Calculated properties

| crystal | space group | system | functional | remark | result |
|---|---|---|---|---|---|
| 3C-SiC | F-43m | phosphorus-phosphorus pair (P_Si–P_Si) | DFT-r2SCAN | - | association energy ((P_Si–P_Si)²⁺ formed from P_Si⁺ + P_Si⁺, positive = bound) -0.47 eV |
| alpha-Al2O3 | R-3c | carbon-copper pair (C_O–Cu_i) | DFT-HSE06 | a level of C_O–Cu_i may be missing | association energy (E_F = E_v + E_g/2, positive = bound) 1.92 eV; association energy (neutral defects, positive = bound) 5.88 eV |
| β-Si3N4 | - | carbon-oxygen pair (C_N–O_N) | DFT-HSE06 | - | association energy ((C_N–O_N)²⁺ formed from C_N⁺ + O_N⁺, positive = bound) -0.51 eV; association energy ((C_N–O_N)⁺ formed from C_N⁰ + O_N⁺, positive = bound) -0.04 eV; association energy ((C_N–O_N)⁰ formed from C_N⁻ + O_N⁺, positive = bound) 0.81 eV |
| monoclinic HfO2 | P21/c | Ca on Hf's site next to Mg on Hf's site | DFT-HSE06 | Ca_Hf–Mg_Hf(-4) may not be converged | association energy (E_F = E_v + E_g/2, positive = bound) -0.67 eV; association energy (n-type limit, E_F = E_c, positive = bound) -0.67 eV |
| sinoite (Si2N2O) | - | aluminum-carbon pair (Al_Si–C_N) | DFT-HSE06 | the host may rearrange around Al_Si–C_N(+2) | association energy ((Al_Si–C_N)²⁺ formed from Al_Si⁺ + C_N⁺, positive = bound) 1.85 eV |
| MgO (magnesium oxide) | Fm-3m | lithium-lithium pair (Li_Mg–Li_Mg) | DFT-HSE06 | - | association energy (p-type limit, E_F = E_v, positive = bound) 0.33 eV; association energy (E_F = E_v + E_g/2, positive = bound) -0.48 eV; association energy (n-type limit, E_F = E_c, positive = bound) -0.48 eV; association energy (neutral defects, positive = bound) 0.39 eV |
| bixbyite In2O3 | Ia-3 | F on O's site next to Mg on In's site | DFT-r2SCAN | - | association energy ((F_O–Mg_In)⁰ formed from F_O⁺ + Mg_In⁻, positive = bound) 0.68 eV |
| α-GaN | - | magnesium-vacancy pair (Mg_Ga–V_N) | DFT-HSE06 | - | association energy ((Mg_Ga–V_N)²⁺ formed from Mg_Ga⁻ + V_N³⁺, positive = bound) 1.58 eV; association energy ((Mg_Ga–V_N)⁰ formed from Mg_Ga⁻ + V_N⁺, positive = bound) 0.85 eV |